compound & symmetry & case & experimental value & method & remark & result \\
\hline
Al2O3 & Cm, monoclinic & - & Al2O3 (phase not stated): shear modulus 152 GPa (ceramic, 298 K, 99.5% Al2O3), Young's modulus 380 GPa (whisker) & r²SCAN & - & rigidity modulus 92 GPa; Young's modulus 230 GPa \\
HfN & P63/mmc & - & HfN (rock salt, Fm-3m): bulk modulus 306 GPa (from single-crystal elastic constants) & r²SCAN & - & B_0 274 GPa \\
Ta2B & I4/mcm, tetragonal & - & density 15.16 g/cm³ (X-ray) & r²SCAN & - & crystal density 15.20 g cm⁻³; E_compound − E_competing phases 33 meV atom⁻¹; atomisation energy per atom 7.95 eV per atom; total density of states (TDOS) at E_F 0.44 per eV per atom \\
OsAsS & P2_1, monoclinic & - & - & r2SCAN+rVV10 & - & rigidity modulus 126 GPa; Young's modulus 308 GPa \\
CuBSeS & I2_12_12_1, orthorhombic & temperature: 300 & - & Boltzmann equation in r2SCAN & - & mean phonon thermal conductivity at 300 K calculated with the r2SCAN functional 6.9 W/m·K; κ_lat along the lowest-conductivity axis (T = 300 K, BTE, r²SCAN) 6.32 W/m·K; ratio of κ_L in the most conductive direction to that in the least conductive at 300 K (Boltzmann transport, r²SCAN) 1.24; r2SCAN BTE mode-averaged phonon linewidth normalized by frequency at 300 K 1.91 %; fraction of the phonon thermal conductivity carried by interband tunneling at 300 K (r2SCAN BTE) 2.07 % \\
VW3 & Fm-3m, cubic & - & - & r2SCAN, from the Fermi surface & - & directionally averaged Drude plasma energy 6.88 eV \\
paraelectric LiNbO3 & R-3c, rhombohedral & (01-15) surface & - & r²SCAN & perhaps lowered by a distortion & E_surf 0.91 J/m2 \\
ScVO3 & Pnma & - & - & r2SCAN+U & - & formation enthalpy -3.20 eV per atom \\
Zn2OSe & I-42d, tetragonal & - & - & Boltzmann equation in r2SCAN & - & ratio of κ_L in the most conductive direction to that in the least conductive at 300 K (Boltzmann transport, r²SCAN) 1.13; κ_lat along the lowest-conductivity axis (T = 300 K, BTE, r²SCAN) 10.84 W/m·K; mean relative phonon linewidth at 300 K (r2SCAN) 1.0 %; mean κ_lat at T = 300 K obtained by solving the phonon Boltzmann equation with r2SCAN force constants 11.32 W/m·K \\
Ti6GaSbH2 & I4/mmm & - & - & r²SCAN & - & atomic volume 13.8 Å3/atom \\
Pd3CuH4 & Pbam & - & - & r²SCAN & - & atomic volume 8.7 Å3/atom \\
YNiGa2 & Cmcm & - & - & LDA & - & magnetic moment per atom 0.00 Bohr magnetons per atom \\
Ga4As4H4ICl3 & Pm, monoclinic & - & - & r2SCAN+rVV10 & - & B_0 26 GPa \\
BaSr5O6 & C2/m, monoclinic & - & - & r²SCAN & - & atomic volume 17.9 Å3/atom \\
U2Cr2C3 & C2/m, monoclinic & (100) surface, no spin & - & GGA-PBEsol & - & E_surf 2.79 J/m2 \\
beta-VO(PO4) & Pnma & temperature: 300 & - & r2SCAN+U & - & phonon thermal conductivity κ_ph in the direction where it is highest, from the Boltzmann equation with r2SCAN+U at 300 K 9.53 W/m·K; directionally averaged isotopically pure lattice thermal conductivity κ_lat at 300 K from the Boltzmann transport equation with r²SCAN+U 5.38 W/m·K; four-phonon contribution to the total scattering rate of heat-carrying phonons at 300 K (BTE, r2SCAN+U) 11.9 %; MFP above which phonons contribute half of κ_L at 300 K from the Boltzmann transport equation with r²SCAN+U 16.5 nm; r2SCAN+U phonon thermal conductivity in the a direction at 300 K from Boltzmann transport theory 2.96 W/m·K; r2SCAN+U phonon thermal conductivity in the b direction at 300 K from the Boltzmann transport equation 9.53 W/m·K \\